Within r²SCAN, symmetric [1-210] tilt GB on the (10-16) plane in hcp Ti (remark: not checked against measurements; r2SCAN puts another bulk phase lower) is found to have a work of separation W_sep to relaxed, clean crystal surfaces of 3.41 J/m^2.